First-principles data

Q: What does PET-OMat-S (machine-learned potential) give for orthorhombic AgAuLi2O4Pd2 (space group Pmm2, No. 25) (biaxial ε∥ = -1%, (100) plane)?
A: The E(ε) − E(0) is 1.163 meV/atom and the average of the two in-plane principal stresses (tension taken as positive) is -1.432 GPa.

Task: estimate the LDA result for orthorhombic Ga2S2Se2Zn (space group Cmm2, No. 35).
Answer: B0 57 GPa